Computed values

vdW-DF gives a neutral Nb vacancy (site 4 of 6) in TaNb6C3N4 in Cm (42-atom cell) a D(E) averaged from about 0.4 eV below to about 0.4 eV above EF of 0.404 states/eV per atom.
PET-OMat-S (machine-learned potential) predicts that Ta2VFe in Pm-3m has a cell volume per atom of 15.0 Å^3/atom.
rev-vdW-DF2 predicts that Fr2ThI6 in P-3m1 (remark: doubtful) has a direction-averaged hole mass mh (harmonic mean) of 1.233 m0.
PBEsol predicts that NiPt2AgCu4 in Pmm2 has a bulk elastic modulus of 192 GPa.
LDA predicts that a lead-on-bismuth substitution in ScBiSb2Te6 in R3m (1 out of 4) has a calculated widest gap in the density of states around EF of 0.284 eV and a calculated occupied-unoccupied gap of 0.000 eV.
N12 gives ZrNi6Al in P4/mmm a D(E) averaged from about 0.4 eV below to about 0.4 eV above EF of 0.784 states/eV per atom.
r²SCAN+D3(BJ)-ATM+SOC predicts that the (100) surface of stannite CuZn2InS4 in I-42m (13.6 Å film) (remark: doubtful: it includes the strain energy of another functional's geometry) has a γ_surf of 1.19 J m⁻².
BEEF-vdW predicts that HfMoSi4 in P4/mmm has a D(E) averaged from about 0.4 eV below to about 0.4 eV above EF of 0.281 states/eV per atom.
HSE06 gives a sheet of In2HfSe3 in P21/m (1 layer) an electron affinity of 3.41 eV.
r2SCAN predicts that the (010) surface of InAl2P3 in Cc (11.9 Å film) has a γ_surf of 0.88 J m⁻².
HSE06 predicts that the (11-20) surface of Sr2CuSi in R3m (10.4 Å thick film) has a D(E) averaged from about 0.2 eV below to about 0.2 eV above EF of 0.464 states/eV per atom.
HSE06 predicts that Pb5SnTe6 in C2/m (remark: doubtful: it includes the strain energy of another functional's geometry) has a formation energy of -0.44 eV per atom.